When an O vacancy near the interface of amorphous ZrO2 on amorphous Al2O3 (0.1 Å into the amorphous Al2O3 from interface 1, at a site bonded to 2 Al + 1 Zr) is calculated with HSE06 hybrid DFT (remark: one site in one model; a metastable level; the glass itself may hold the carrier; includes a wider rearrangement of the stack; not converged with the cell's size; a lower structure may be missing; this method missed its lab check; includes rebonding), the vertical transition level relative to the a-ZrO2 valence band maximum, q = +1 → +2 is 2.49 eV, the reorganisation energy released in charge state +2 after vertical charge transition from +1 is 2.23 eV and the ΔQ = (Σ m_i ΔR_i²)^½ between charge states +2 and +1 is 19.5 amu^½ Å.